| Compound | Space group | Theory | Remark | E_f [eV/atom] |
|---|---|---|---|---|
| AgHg3SbO6 | R-3c | SevenNet-l3i5+D3(BJ) (machine-learned potential) | - | -0.7 |
| CaMn4Ge6 | I-42m | r2SCAN meta-GGA | doubtful | 0.0 |
| Zr2AuB2 | No. 65 | DFT (PBEsol) | - | -0.8 |
| ZrTi3Mn2 | No. 123 | r2SCAN meta-GGA | - | 0.0 |